Calculated properties

According to vdW-DF-cx, a (010) film of MnIr5 (about 11 Å thick, with Rh for the outermost Ir) has a DOS within ~0.2 eV of EF of 1.085 states/eV per atom, a spin polarization near the Fermi level of 19.23 % and a maximum site-projected spin moment of 2.333 Bohr magnetons.
According to DFT-LDA, the HfTaN2 (10-10) surface (space group P-3m1) (10.3 Å film) has a DOS within ~0.2 eV of EF of 0.117 states/eV per atom.
At the HSE06+D3(BJ) level, a sheet of TaSn2SSe5 (space group Cm) (2 layers) shows a DOS within ~0.2 eV of EF of 0.149 states/eV per atom.
At the HSE06 hybrid DFT level, the TiPd2Au4 (100) surface (space group C2/m) (4.5 Å film) shows a DOS within ~0.2 eV of EF of 0.345 states/eV per atom.
At the r²SCAN+SOC level, the (110) surface of WSb2S (space group C2/m) (9.4 Å film) shows a DOS within ~0.2 eV of EF of 0.370 states/eV per atom.
According to r2SCAN meta-GGA, the (110) surface of WO2 (space group Fm-3m) (5.2 Å film) has a DOS within ~0.2 eV of EF of 0.987 states/eV per atom.
At the r2SCAN meta-GGA level, the HfAu4Ga (100) surface (space group Cmmm) (4.9 Å film) shows a DOS within ~0.2 eV of EF of 0.628 states/eV per atom.
At the r²SCAN+D3(BJ)+SOC level, the AgAl (100) surface (space group C2/m) (4.1 Å film) (remark: doubtful) shows a DOS within ~0.2 eV of EF of 0.432 states/eV per atom.
At the BEEF-vdW level, a (10-10) film of Zr2NiZn3 (about 9 Å thick (on the ordered crystal's own axes), with Ag for the outermost Zn) shows a DOS within ~0.2 eV of EF of 0.874 states/eV per atom, a spin polarization near the Fermi level of 11.23 % and a maximum site-projected spin moment of 0.440 Bohr magnetons.
At the WC level, the MgRuIrGe (110) surface (space group F-43m) (8.5 Å film) shows a DOS within ~0.2 eV of EF of 0.772 states/eV per atom.
At the DFT (PBEsol) level, the Ti3In (100) surface (space group Pmmn) (11.8 Å film) shows a DOS within ~0.2 eV of EF of 1.238 states/eV per atom.
According to r2SCAN meta-GGA, the (100) surface of PtPd8Zn2 (space group C2/m) (6.7 Å film) has a DOS within ~0.2 eV of EF of 1.089 states/eV per atom.
At the r²SCAN+D3(BJ)-ATM level, the Y3ScAg2 (101) surface (space group P4/mmm) (6.8 Å film) shows a DOS within ~0.2 eV of EF of 1.202 states/eV per atom.
At the r2SCAN meta-GGA level, V7Ru (space group I4/mmm) shows a DOS within ~0.2 eV of EF of 1.095 states/eV per atom.
According to DFT (PBEsol), a (100) film of PdGa3 (about 8 Å thick, with Si for the outermost Ga) (remark: doubtful) has a DOS within ~0.2 eV of EF of 0.313 states/eV per atom.
According to optPBE-vdW, the Ba3Cu2O6 (101) surface (space group I4/mmm) (7.7 Å film) has a DOS within ~0.2 eV of EF of 0.794 states/eV per atom.
At the HSE06 hybrid DFT level, the BaCuSi (100) surface (space group P4/nmm) (8.3 Å film) (remark: doubtful) shows a DOS within ~0.2 eV of EF of 0.289 states/eV per atom.
At the r2SCAN meta-GGA level, a (110) film of Y2ZnIn (about 8 Å thick) (remark: doubtful) shows a DOS within ~0.2 eV of EF of 0.820 states/eV per atom.
At the mBEEF level, Ti4C3Bi (space group R-3m) shows a DOS within ~0.2 eV of EF of 0.676 states/eV per atom.
At the TASK level, the Ta2AuAl (110) surface (space group P4mm) (6.0 Å film) (remark: doubtful) shows a DOS within ~0.2 eV of EF of 0.511 states/eV per atom.
At the DFT (PBEsol) level, the CaRuIrSi2 (100) surface (space group I-4m2) (6.2 Å film) shows a DOS within ~0.2 eV of EF of 0.645 states/eV per atom.
At the HSE06 hybrid DFT level, TiVCrMn (space group P4mm) (remark: doubtful: a missing or small moment may come from starting with too little spin, or none) shows a DOS within ~0.2 eV of EF of 0.742 states/eV per atom.
At the HSE06 hybrid DFT level, the LaPd2GaGe (100) surface (space group P4/nmm) (8.6 Å film) shows a DOS within ~0.2 eV of EF of 0.450 states/eV per atom.
At the DFT-LDA level, the Ta2MoN3 (10-11) surface (space group P-62m) (9.7 Å film) shows a DOS within ~0.2 eV of EF of 0.376 states/eV per atom.
At the HSE12s level, the ScPdAu4 (010) surface (space group C2/m) (8.6 Å film) shows a DOS within ~0.2 eV of EF of 0.423 states/eV per atom.
According to vdW-DF3-opt2, the V3SiC (001) surface (space group Pnma) (22.2 Å film) has a DOS within ~0.2 eV of EF of 0.724 states/eV per atom.
According to vdW-DF3-opt1, NbNi2 (space group Cmcm) has a DOS within ~0.2 eV of EF of 0.723 states/eV per atom.
According to HSE06 hybrid DFT, the TiNi5Cu2 (100) surface (space group I4/mmm) (7.2 Å film) has a DOS within ~0.2 eV of EF of 0.260 states/eV per atom.
At the r²SCAN+SOC level, the BaNbRhAs2 (100) surface (space group I-4m2) (8.2 Å film) shows a DOS within ~0.2 eV of EF of 0.681 states/eV per atom.
According to DFT (PBEsol), the V9Mo (100) surface (space group C2/m) (12.2 Å film) has a DOS within ~0.2 eV of EF of 1.719 states/eV per atom.
At the SG4 level, the HfTi2AlN (110) surface (space group Cmcm) (11.9 Å film) shows a DOS within ~0.2 eV of EF of 0.838 states/eV per atom.
According to r2SCAN meta-GGA, VFe2Pt2 (space group C2/m) (remark: doubtful) has a DOS within ~0.2 eV of EF of 0.670 states/eV per atom, a spin polarization near the Fermi level of -22.14 % and a maximum site-projected spin moment of 3.005 Bohr magnetons.